Calculated properties

- CrTaO4 [Pmn21], (100) surface, 6.1 Å film: WC valence band maximum below the vacuum level 5.09 eV
- Sn2SiGe3 [Imm2, orthorhombic], (100) surface, 6.3 Å film, hydrogen-capped: r²SCAN valence band maximum below the vacuum level 4.66 eV
- Sn4Se5S3 [Cm, monoclinic], atomically thin sheet, 3 layers: rVV10 (remark: doubtful) valence band maximum below the vacuum level 6.07 eV
- AgReO4 [I41/a], (001) surface, 8.5 Å film: r²SCAN valence band maximum below the vacuum level 7.36 eV